Calculated properties

Zr8Pd [I4/mmm]; LDA; near-Fermi-level density of states (DOS, window half-width ≈ 0.2 eV) 1.505 states/eV per atom
Pb4SeTe3 [Pmmm]; PBEsol; V/N 32.2 Å³ per atom
cesium indium chloride (CsInCl2) [R-3m]; PET-MAD-S 1.6 (machine-learned potential); bulk modulus K 17 GPa
intermetallic LuAu4 [I4/mmm]; PET-OMAD-S (machine-learned potential); softest optical mode frequency at q = 0 (negative if unstable) -25.29 cm-1